DFT results

crystal	system	method	remark	lower limit of log10 of the uptake rate on Cu(111) over that on SiO2 (150 °C)	upper limit of log10 of the uptake rate on Cu(111) over that on SiO2 (150 °C)
bare Cu(111) vs. a-SiO2 (4.1 OH/nm²)	initial uptake of Hf(NO3)4 after the inhibitor butanethiol (100 Pa; a layer with a one-molecule gap in each cell wherever it stays), gas-phase precursor at a pressure of 10 Pa	transition-state theory on optB88-vdW//r2SCAN+rVV10 (no better than guessing on published processes)	r2SCAN+rVV10 missed its lab check on sticking probabilities; first steps on ideal surfaces, not a film's selectivity; one patch of a glass that a learned potential made; the limits are for a further step that takes 1 s or no time; the slab has a lower form; this approach missed its lab check on selectivity; uptake on Cu(111) is rough	-17.7	-16.2